(100) Mg$_8$Tl surface (I4/mmm) | DFT-r2SCAN | γ$_{surf}$ 0.71 J m⁻²
CeCuZnP$_2$ (P3m1) | DFT-r2SCAN (remark: the magnetic order is undecided) | magnetic moment per atom 0.00 Bohr magnetons per atom